BLYP run on IrGe2 (Fm-3m), antimony on the germanium site (Sb(Ge)), 1 out of 16 finished: D(E) averaged from about 0.4 eV below to about 0.4 eV above E_F = 0.413 states/eV per atom
optB88-vdW run on HfAuCuIn (F-43m) finished: theoretical E_gap = 0.00 eV
r²SCAN run on MgZrAg (P4/nmm), (101) surface plane, 12.6 Å thick film finished: surface energy σ = 1.46 J/m²
PET-MAD-S 1.6 (machine-learned potential) run on Au3AgSn2 (Cmcm) finished: lowest q = 0 optical phonon frequency ν_opt (minus sign if imaginary) = 35.84 1/cm
MACE-MPA-0 (machine-learned potential) run on NbNi2Al5 (I4/mmm) finished: atomic volume = 13.8 Å^3/atom
PBE0 run on Pt3Pd3S11Cl (P1), well-separated dopants (remark: doubtful: it includes the strain energy of another functional's geometry) finished: defect pairing energy (negative when pairing is favourable) = 0.331 eV
r²SCAN run on Ti2WAl (Fm-3m), neutral antisite tungsten on the aluminum sublattice (W(Al)), 32-atom supercell finished: average outward displacement of the defect's nearest neighbors = -0.067 Å, largest displacement magnitude among host-lattice atoms = 0.067 Å
PBEsol run on BiAs7Se12 (Pm) finished: theoretical E_gap = 0.31 eV
BEEF-vdW run on InGaNAs (Cm), neutral antisite gallium on the indium sublattice (Ga(In)) (next to 1 As and 3 N), vs. pure elements, 32 atoms/cell (remark: doubtful: it includes the strain energy of another functional's geometry) finished: defect formation enthalpy ΔH_f = -0.33 eV
PBEsol run on MgRhCu2 (P4/mmm), neutral antisite copper on the rhodium sublattice (Cu(Rh)), 32-atom supercell finished: D(E) averaged from about 0.4 eV below to about 0.4 eV above E_F = 0.433 states/eV per atom
r²SCAN run on Cu2Al3 (P-3m1), vanadium on the aluminum site (11-fold site), 1 out of 18 finished: D(E) averaged from about 0.4 eV below to about 0.4 eV above E_F = 0.278 states/eV per atom, spin polarisation of the electronic states near the Fermi level = 6.55 %, net spin magnetisation per cell = 3.169 μ_B, largest atomic spin magnetic moment = 2.492 μ_B
HSE06 run on In5GaAs6 (P3m1) finished: theoretical max. energy gap near E_F = 0.312 eV, theoretical HOMO-LUMO gap = 0.312 eV
r²SCAN+rVV10 run on Pd9Cu2Bi (P4/mmm) finished: D(E) averaged from about 0.4 eV below to about 0.4 eV above E_F = 0.788 states/eV per atom
mBEEF run on TiNbPt6 (P4/mmm) finished: D(E) averaged from about 0.4 eV below to about 0.4 eV above E_F = 0.925 states/eV per atom
r²SCAN+SOC run on Pd5Au6 (C2/m), platinum on the palladium site (Pt(Pd)) (next to 6 Au and 6 Pd), 1 out of 15 finished: D(E) averaged from about 0.4 eV below to about 0.4 eV above E_F = 0.702 states/eV per atom
PBEsol run on CaSi3 (I4/mmm), bismuth on the silicon site (Bi(Si)) (site 2 of 2), 1 out of 48 finished: substitution energy E_sub = 0.95 eV
TASK run on Al2SSe2 (I41md), chlorine on the sulfur site (Cl(S)), 1 out of 6 (remark: doubtful) finished: theoretical max. energy gap near E_F = 2.868 eV
HSE06 run on HfTiZr4Ga4 (P4/m) finished: theoretical E_gap = 0.00 eV
LDA run on MoCo2Ni (Fmmm) finished: theoretical E_gap = 0.00 eV
LDA run on Ga5AlPSb5 (P1), neutral Sb vacancy (site 3 of 5), 24-atom cell, from the pure elements (remark: doubtful: it includes the strain energy of another functional's geometry) finished: defect formation enthalpy ΔH_f = 2.58 eV
r²SCAN run on β-gallium nitride finished: a-axis length = 4.507 Å, density = 6.074 g/cc, mean nearest-neighbour (NN) spacing = 1.952 Å, mean bond length at the Ga site for 4-fold coordination = 1.952 Å [measured: a = 4.5 Å (cubic), density = 6.095 g/cm³ (zincblende)]
r²SCAN run on full-Heusler Co2FeSi, tin on the iron site (Sn(Fe)), doped with 25% tin finished: D(E) averaged from about 0.4 eV below to about 0.4 eV above E_F = 0.241 states/eV per atom, spin polarisation of the electronic states near the Fermi level = 16.28 %, net spin magnetisation per cell = 19.99 μ_B, largest atomic spin magnetic moment = 3.114 μ_B
r²SCAN+D3(BJ) run on SbAs3Te6 (P21/m), silicon on the arsenic site (Si(As)) (site 1 of 3), 1 out of 12 finished: theoretical HOMO-LUMO gap = 0.000 eV
r²SCAN run on CsH (P63/mmc) finished: theoretical max. energy gap near E_F = 2.556 eV, theoretical HOMO-LUMO gap = 2.556 eV [measured: CsH (Fm-3m): band gap = 4.4 eV (at zero pressure)]
HSE06 run on Zr2CoRuSi2 (C2/m) finished: theoretical E_gap = 0.00 eV
BEEF-vdW run on Ni5Cu3In4 (P3m1), cadmium on the indium site (Cd(In)) (next to 3 Cu, 3 In and 8 Ni), 1 out of 12 finished: D(E) averaged from about 0.4 eV below to about 0.4 eV above E_F = 0.547 states/eV per atom
PBEsol run on Zr3Pt2NiGe3 (Imm2) finished: atomic volume = 18.3 Å^3/atom
PBEsol run on Ge2STe (R3m), (11-20) surface plane, 6.0 Å thick film finished: surface energy σ = 0.42 J/m²
TM run on NiCu2Sn4 (C2/m) finished: D(E) averaged from about 0.2 eV below to about 0.2 eV above E_F = 0.342 states/eV per atom
PBEsol run on Ge5Si5C2 (P1), neutral germanium vacancy (V(Ge)) (site 4 of 5), 24-atom supercell finished: D(E) averaged from about 0.4 eV below to about 0.4 eV above E_F = 0.218 states/eV per atom
HSE06 run on BaSrMg4 (F-43m), neutral barium self-interstitial (Ba(i)), 24-atom supercell finished: D(E) averaged from about 0.4 eV below to about 0.4 eV above E_F = 0.636 states/eV per atom
r²SCAN run on NiAs-type titanium monoselenide (P63/mmc), chromium on the titanium site (Cr(Ti)), 1 out of 18 (remark: doubtful: the cells may be in different spin or electronic states, so their differences needn't come from the stated change) finished: substitution energy E_sub = 0.44 eV